First-principles data

crystal	symmetry	system	theory	remark	result
C16H18Cl2O2Sn	P-1	-	r2SCAN+rVV10 shifted to the HSE06 gap	-	static refractive index n(0) 1.76; high-frequency dielectric constant 3.09; n(589 nm) 1.80; Δn (long-wavelength limit) 0.134; refractive-index anisotropy at 589 nm 0.147; Abbe number (ν_d) 23
Zr3Pd2PtZn3	P-62m	-	r2SCAN	-	interband imaginary permittivity ε″ at 0.5 eV 118; interband imaginary permittivity ε″ at 0.75 eV 45; interband imaginary permittivity ε″ at 1 eV 30; interband imaginary permittivity ε″ at 1.25 eV 17; interband imaginary permittivity ε″ at 1.5 eV 16; interband imaginary permittivity ε″ at 2 eV 25
GdS2Br2	P-1	-	r2SCAN+rVV10	-	m_e*[100] 3.5 m_e; effective mass of electrons at an angle of 4° to the crystallographic c axis 17 m_e
Rb2AgPBr6	Fm-3m	-	r2SCAN+rVV10	-	calculated bandgap energy 0.52 eV
Ba9In3N2	P-3m1	-	r2SCAN	-	magnetization M 0.18 μ_B/atom
RbNaSrBr4	P21/m	-	HSE06	-	calculated smallest direct band-gap energy E_g,dir 5.11 eV; calculated band gap in the presence of spin-orbit coupling 5.03 eV
Tl3OF	P21/m	-	r2SCAN+rVV10	-	in-plane effective electron mass m*_e,∥ 0.35 m_e; DOS effective mass m_d* of the conduction band 2.3 m_e; CB effective density of states at room temperature 9e+19 per cm³; energy difference between the first and second conduction bands 0.04 eV; effective hole mass 0.67 m_e; hole effective mass parallel to the layers 0.93 m_e
Y3Pt3Al8	C2/m	-	r2SCAN	-	Pt–Al nearest-neighbor distance 2.52 angstrom; Y–Al nearest-neighbor distance 3.00 angstrom; Y–Pt nearest-neighbor distance 3.13 angstrom
LaAgSn2Te4	P2/m	119Sn Mössbauer spectrum	r2SCAN+rVV10	-	site-averaged isomer shift δ_IS (CaSnO3 or SnO2 reference) 3.71 mm/s
K2HgZn3F12	C2/m	-	r2SCAN	-	calculated bandgap energy 0.00 eV
NdYCl3	C2/m	-	r2SCAN+rVV10	-	DOS effective mass m_d* of the conduction band 4.4 m_e; CB effective density of states at room temperature 2.3e+20 per cm³; energy difference between the first and second conduction bands 0.05 eV; effective hole mass 2.3 m_e; hole density-of-states effective mass 5.4 m_e; VB effective density of states at room temperature 3.1e+20 per cm³
Ca3Mg7Ir4	C2/m	-	r2SCAN	-	interband imaginary permittivity ε″ at 3 eV 12; interband imaginary permittivity ε″ at 5 eV 2.9
CsKB2Br8	P-3	-	r2SCAN+rVV10	-	Cs 5p electron count per atom (filled states) 6.0; band center ε_5p − E_VBM of occupied Cs states -6.48 eV; K 3p electron count per atom (filled states) 6.0; band center ε_3p − E_VBM of occupied K states -12.09 eV; B 2p electron count per atom (filled states) 2.2; Br 4p electron count per atom (filled states) 5.3
T′-La2PdO4	I4/mmm	-	r2SCAN	-	Pugh ratio (K/G) 2.36; speed of sound (longitudinal) 5.50 km/s; transverse sound velocity 2.87 km/s; v_m 3.21 km/s; Debye characteristic temperature 388 K; κ_ph,min 1.0 W/mK
Mg5Ir2	P63/mmc	-	r2SCAN	-	mean atomic volume 18.0 A^3/atom
Sr3Ir	Cmcm	-	r2SCAN+rVV10	-	ε′(633 nm) -1.8; dielectric loss factor ε″ at 633 nm wavelength 13
ScHf3Zn8	P3m1	-	r2SCAN	-	incompressibility 113 GPa
Ag4Br2Cl2F	C2/m	-	r2SCAN+rVV10	-	mean Bader effective charge Q_B of Ag 0.66 e; mean Bader effective charge Q_B of Br -0.40 e; mean Bader effective charge Q_B of Cl -0.53 e; mean Bader effective charge Q_B of F -0.77 e
VWPt4	P4/mmm	-	r2SCAN	With all its spins parallel, the crystal lies 68 meV per spin above this order in r2SCAN, which is far less than in the model. So its spins don't follow the model, and none of these values can be relied on	average spin moment per V atom including induced moments 1.41 μ_B
C4H12Co2N2O8P2	P-1	-	r2SCAN+U+rVV10	-	mean Bader effective charge Q_B of N -1.14 e; mean Bader effective charge Q_B of H 0.23 e; mean Bader effective charge Q_B of Co 1.42 e; mean Bader effective charge Q_B of C 0.28 e; mean Bader effective charge Q_B of P 3.87 e; mean Bader effective charge Q_B of O -1.53 e
Y12Ni6In	Im-3	-	r2SCAN	-	mean Bader effective charge Q_B of Y 1.25 e; mean Bader effective charge Q_B of Ni -1.85 e; mean Bader effective charge Q_B of In -2.52 e
CrIr	Pmma	-	r2SCAN	-	stiffness matrix element C44 145 GPa; stiffness matrix element C55 94.9 GPa; stiffness matrix element C66 143 GPa
Li2SeCl6	R-3	-	r2SCAN+rVV10	-	mean atomic volume 21.6 A^3/atom
Ti3Mn2Cu	P4/mmm	-	r2SCAN	-	bulk resistivity times mean free path along the axis where the product is largest 13.4 ×10⁻¹⁶ Ω m²; spin polarization of the current 14 %